Q: What does PET-OMAD-S (machine-learned potential) give for Al2 La1 Pd2 [P4/nmm] (ε_biax = +1% in the (001) plane)?
A: The total energy per atom referenced to zero strain is 1.016 meV per atom and the average of the two in-plane principal stresses (tension taken as positive) is 0.813 GPa.

Q: What does SevenNet-0+D3(BJ) (machine-learned potential) give for Be2 Cd3 Se5 [Imm2]?
A: The formation enthalpy is -0.60 eV atom⁻¹.

Q: What does HSE06 give for Ba3 O5 Sn1 [P4̄3m] (fixed Ba₃GeO₅ cell)?
A: The calculated smallest direct gap is 2.700 eV, the modulus of rigidity (Hill average) is 19.08 GPa, the VRH Young's modulus is 53.73 GPa, the elastic stiffness coefficient c11 is 112.8 GPa, the elastic stiffness coefficient c12 is 90.03 GPa and the elastic stiffness coefficient c44 is 27.00 GPa.

Q: What does RPA@PBEsol give for Cr1 N4 Ti1 V2 [Cmmm] (remark: doubtful: it includes the strain energy of another functional's geometry)?
A: The formation enthalpy is -1.02 eV atom⁻¹.

Q: What does r2SCAN give for Cd1 Mg2 Se4 Sn1 [Pmm2]?
A: The density of states within about 0.4 eV of the Fermi energy is 0.075 states/eV per atom.

Task: estimate the PET-OMat-S (machine-learned potential) result for Be4 Se1 Te4 Zn1 [Imm2].
Answer: bulk modulus 56 GPa

Task: estimate the r²SCAN+SOC result for Cu1 Ir3 Si4 Zr2 [P4̄m2].
Answer: calculated band gap 0.00 eV

Task: estimate the r2SCAN result for Te6 Ti1 V1 Zr1 [Cm] (ε_biax = +0.8% in the (001) plane).
Answer: density of states within about 0.2 eV of the Fermi energy 0.365 states/eV per atom, spin polarization near E_F 42.43 % and maximum site-projected spin moment 1.900 Bohr magnetons

Q: What does LDA (VWN) give for As1 Pd1 Sr1 [P6̄m2] (fixed BaPdAs cell)?
A: The calculated band gap is 0.00 eV.

Task: estimate the HSE06 result for Fe1 Ir2 Zn1 [Fm3̄m].
Answer: density of states within about 0.2 eV of the Fermi energy 0.210 states/eV per atom, spin polarization near E_F 30.84 % and maximum site-projected spin moment 3.535 Bohr magnetons

Q: What does r2SCAN give for Mg2 S2 Se1 Te1 Zn2 [Pm]?
A: The electron band mass is 0.21 m0.

Q: What does PBEsol give for O5 Ta2 [C2/m] (+2.4% axial strain along [001] at fixed cross-section)?
A: The electron band mass is 0.72 m0.